DFT results

According to r2SCAN+rVV10, pseudomorphic Pd on Mg(0001) (3 monolayers) has a work function Φ of 4.91 eV, a shortest interfacial bond length to substrate Mg of 2.62 angstrom, a magnitude of the Hirshfeld spin moment per top-layer atom of 0.40 Bohr magnetons and an ε_d − E_F (top layer) of -1.56 eV. According to TASK, a Si vacancy with added 2 H near the interface of SiO2 on the polar faces of 4H-SiC (3.2 Å into the 4H-SiC from interface 1, the Si face, (0001), of 4H-SiC against SiO2) (remark: one site in one model; shallow levels aren't counted; a broken-symmetry spin state) has a lowest-formation-energy charge state with the Fermi level at the valence band edge of 4H-SiC of 0.00 e and a thermodynamically stable charge state with the Fermi level at the 4H-SiC CBM of -2 e. At the optB88-vdW//rev-vdW-DF2 level, the reaction HCO* → CO* + H* on Si-terminated MnP-type RhSi(011) (axes b < a < c) (remark: the same calculation in rev-vdW-DF2 missed its lab check) shows a forward barrier E_a,fwd, referenced to the adsorbed reactant of 0.79 eV. According to r2SCAN-D4//ωB97X-D3(BJ), gaseous InH3(PMe3) (name: trihydrido(trimethylphosphine)indium) (remark: not checked against measurements; the ion is at best metastable; a dipole-bound anion wouldn't show in this basis) has an AEA to a weakly bound anionic complex of fragments of -0.01 eV. According to r2SCAN+rVV10, B2H6 adsorbed on silicon (100)-(2×1) with one NH2 and one H on every dimer, the NH2 groups lined up on the same side of the row (coverage 0.85 per nm², intact) has a closest nonbonded contact between adsorbate B and surface N of 3.01 angstrom and a largest Δd(B-H) on adsorption of 0.016 angstrom. According to r2SCAN ΔSCF on r2SCAN+rVV10 geometries, a surface Si atom (bonded to 3 Co and 3 Si, and to C of the adsorbate; level with the adsorbate-free surface's top heavy atom) beside reacted ZnEt2 (split into C2H5Zn (on Co and Si) and C2H5 (on Si)) on (111)-oriented CoSi2 with a bare surface ending in the atomic planes Si, Co, Si (coverage 0.91 per nm²) (remark: its lab check passed, but had no case like this; other products may be lower) has a binding energy of the Si 2p3/2 photoemission line (zero at the Fermi level, calibrated using one measured line) of 98.93 eV, a Si 2p3/2 chemical shift referenced to the substrate's own Si 2p3/2 line of -0.46 eV, an initial-state contribution to the substrate-referenced silicon 2p3/2 binding-energy shift of -0.45 eV and a Si 2p3/2 XPS shift due to final-state effects, measured from the substrate's own peak of -0.01 eV. According to r2SCAN-D4//ωB97X-D3(BJ), gaseous Rh(acac)2 (name: bis(acetylacetonato)rhodium) (remark: not checked against measurements; a ground state's spin is unsure) has a first adiabatic ionization energy of 7.10 eV. At the RPBE//r2SCAN+rVV10 level, the removal of one surface atom as TiCl4(g) on Cl-covered TiN(100) at a coverage of 16.8 Cl atoms/nm², starting from the clean surface (0.71 nm² cell) (remark: not checked against measurements; a rebuilt layer, which a real surface needn't reach; an upper bound; the slab may be too thin) shows an energy required for removal at the least strongly held site found, any ligands being taken from the surface of -1.48 eV. According to HSE06 at r2SCAN's lattice, the O_i–C_i center in 4H-silicon carbide (P63mc) (4H polytype, charge +1, Cs symmetry) has a mean C–C distance (defect C to 2 neighbours) of 1.455 angstrom and a bond length r(O–C) in the defect centre of 1.452 angstrom. At the HSE06 hybrid DFT level, vanadium incorporated on the Si sublattice in alpha-quartz silica (charge -1, spin 1, about C2 symmetry, nucleus: O with 1 Si at 1.58 Å and 1 V at 1.86 Å, 1.86 Å from the atom with the most spin, mean of 4 alike) shows an isotropic part of the ¹⁷O hyperfine tensor of 3.91 MHz, an anisotropic ¹⁷O hyperfine coupling constant b (A∥ = a + 2b) of 1.31 MHz, a C_Q(¹⁷O) of -3.18 MHz, an EFG asymmetry parameter η of 0.44, a spin density integrated over the atom's Voronoi cell of 0.040 electrons and a local s-channel spin population (PAW-sphere projection) of -0.001 electrons. According to harmonic transition-state theory on optB88-vdW//rev-vdW-DF2, the cleavage of surface-bound SiI into iodine and silicon adatoms on the Si-terminated (111) face of TiSi2 in the C54 structure (remark: the same calculation in rev-vdW-DF2 missed its lab check on barriers; the saddle is mainly another motion than the bond's breaking) has a 200 °C forward rate constant, log10(k/s⁻¹) of 8.5, a 300 °C forward rate constant, log10(k/s⁻¹) of 9.2 and a 400 °C forward rate constant, log10(k/s⁻¹) of 9.6. According to r2SCAN+rVV10, tetrakis(ethylmethylamido)hafnium adsorbed on a full inhibitor layer of acetylacetone (enol) (bound by Hacac + OH* → C5H7O2* + H2O; 3.3 per nm²), less one molecule per cell, on amorphous HfO2 with 6.7 OH per nm² (1.19 nm² cell) (remark: crowded by its periodic images; one patch of a glass that a learned potential made) has a minimum Hf(molecule)–H(inhibitor) distance of 3.04 angstrom, a precursor Hf height above the top non-hydrogen atom of the undisturbed layer of 1.3 angstrom and a net molecular charge in the adsorbed state (Bader partitioning) of 0.02 e. At the harmonic transition-state theory on r2SCAN+rVV10//rev-vdW-DF2 level, the reaction Ni(CH2CHCH2)(Cp)* → Ni(CH2CHCH)(Cp)* + H* on Si-terminated NiSi2(111) (remark: the same calculation in rev-vdW-DF2 missed its lab check on barriers) shows a 200 °C forward rate constant, log10(k/s⁻¹) of 0.0, a 300 °C forward rate constant, log10(k/s⁻¹) of 2.3, a 400 °C forward rate constant, log10(k/s⁻¹) of 3.8, a log10 of the reverse rate constant in s⁻¹ at 300 °C, per site at unit coverages of -3.3 and a log10 of the reaction probability per gas-surface collision at 300 °C of -0.1. According to DFT (PBEsol), brookite TiO2 with 1 Al for Ti and 1 P for Ti in 8 formula units (lowest arrangement found, stress-free) (remark: the same calculation in r2SCAN+rVV10 missed its lab check; the brookite cell is partly reconstructed; these methods wrongly put other TiO2 phases below rutile; the brookite cell's phonons weren't tested) has a relative energy (rutile = 0) of -63.7 meV per formula unit. At the r2SCAN + Boltzmann transport with a constant relaxation time level, KNb4O6 (P4/mmm) (r2SCAN structure) (remark: this method missed its lab check on Hall coefficients for a constant mean free path) shows an ordinary Hall coefficient for B ∥ a and ω_cτ ≪ 1 at 295 K (R_H < 0 for electrons) of 1.16 ×10⁻¹⁰ m³/C, a low-field ordinary Hall coeff. (295 K, B ∥ c, n-type negative) of 2.98 ×10⁻¹⁰ m³/C and a low-field ordinary Hall constant at 295 K, averaged over field directions (positive if hole-like) of 1.77 ×10⁻¹⁰ m³/C. According to r2SCAN+rVV10, wz-Ga0.75Sc0.25N with a cation-site Al concentration of 25% (stress-free, one quasi-random Ga24Sc12Al12N48 cell) (remark: not checked against measurements) has a squared thickness-mode coupling factor k_t² of 9.7 %. At the harmonic transition-state theory on optB88-vdW//rev-vdW-DF2 level, the NiSi(010) surface step CH3NH2(ad) → CH2NH2(ad) + H(ad) (Ni/Si-terminated, cell edges b < a < c) (remark: the same calculation in rev-vdW-DF2 missed its lab check on barriers) shows a 200 °C forward rate constant, log10(k/s⁻¹) of -1.7, a 300 °C forward rate constant, log10(k/s⁻¹) of 0.8, a 400 °C forward rate constant, log10(k/s⁻¹) of 2.5, a log10 of the reverse rate constant in s⁻¹ at 300 °C, per site at unit coverages of -2.4 and a log10 of the reaction probability per gas-surface collision at 300 °C of -4.4. At the r2SCAN-D4//ωB97X-D3(BJ) level, the Se–Cl bond in gas-phase SeCl (remark: not checked against measurements) shows a bond cleavage energy at 0 K of 2.85 eV. At the HSE06 on r2SCAN geometries level, an O atom (bonded to 1 In, 1 Ga and 1 Zn; 2.96 Å from the defect) at interstitial H (charge -1; as a hydroxyl; nearest metals Ga at 2.3 Å, Zn at 2.4 Å, Zn at 2.5 Å, Zn at 2.6 Å and Zn at 2.6 Å) in a-InGaZnO (In:Ga:Zn = 1:3:6) (remark: such values missed their lab check; a learned potential made the glass; metals trap two of the electrons, and in HSE06 such forms are almost never as stable as charge +1; includes a lasting rearrangement of the glass) shows a C_Q(¹⁷O) of 6.89 MHz. At the r2SCAN meta-GGA level, the W impurity at the Mo(110)/bcc-Ta(110) coincidence-site-lattice interface (one solute atom per 0.63 nm², matched at 9:8 surface cells, rotated by 19.5°, Ta strained by 1.1% and 1.1%) (remark: not checked against measurements; an idealized interface, with no sites tried inside the Ta; an atom of the conductor has entered the other material) shows a solute segregation energy to the free Mo fracture surface relative to a substitutional site in bulk Mo (negative if bound) of 0.00 eV. At the scalar-relativistic r2SCAN level, an isolated pair of neutral Ru and Rh atoms (lowest electronic state found, positive if the Rh end is positive) shows a dipole moment μ at an interatomic distance of 0.7 Å of -1.10 D, a dipole moment μ at an interatomic distance of 0.8 Å of -1.09 D, a dipole moment μ at an interatomic distance of 0.9 Å of -1.15 D, a dipole moment μ at an interatomic distance of 1 Å of -0.81 D, a dipole moment μ at an interatomic distance of 1.1 Å of -0.34 D and a dipole moment μ at an interatomic distance of 1.2 Å of -0.31 D. According to rev-vdW-DF2, *CH3CCHCCH → *CH2CCHCCH + *H on the Co/Si-terminated CoSi(100) facet has a C-H separation at the saddle point for the dissociating bond of 1.84 angstrom, a magnitude of the TS imaginary frequency with the slab atoms held fixed of 519 1/cm, a Q_ads^TS (Bader, net) of -1.92 e and a zero-point energy correction to the forward activation energy of -0.14 eV. According to HSE06 hybrid DFT, Ir_i in α-aluminum oxide (net spin 0 μB at charge +1 and 1 μB at charge 0) (remark: one charge is never the lowest (negative U); such energies were too low in their lab check) has an E_em^vert (e⁻ capture, initial q = +1) of 0.51 eV, an E_opt (vertical), electron photoionization to the conduction band from charge 0 of 4.71 eV, a vertical transition energy for radiative hole capture, initial charge state 0 of 3.41 eV and a vertical valence-band-to-defect transition energy, initial charge +1 of 7.60 eV. At the HSE06 hybrid DFT level, Se on O's site in wurtzite ZnO (P63mc) (charge +1, spin 1/2, about C1 symmetry, nucleus: O with 4 Zn at 1.93 to 2.02 Å, 3.21 Å from the atom with the most spin) shows a p contribution to the site's PAW-sphere spin magnetisation of 0.076 electrons.